{"compound": "ytterbium disilicate (Yb2Si2O7)", "system": "(110)-oriented film, approximately 11 Å thick", "method": "PBEsol", "remark": "doubtful", "calculated energy band gap [eV]": 0.0}
{"compound": "Sr3Cr2O8", "space_group": "C2", "system": "(100) surface, 8.6 Å film", "method": "PBEsol", "net spin moment [μB per atom]": 0.2}
{"compound": "calcium scandate (CaSc2O4)", "space_group": "Cmcm, #63", "method": "HISS", "calculated maximum gap around the Fermi energy [eV]": 5.354, "calculated HOMO-LUMO energy gap ΔEHL [eV]": 5.354}
{"compound": "InPd2", "space_group": "C2/m, #12", "method": "HSE06", "DOS near EF (about ±0.4 eV) [states/eV per atom]": 0.247}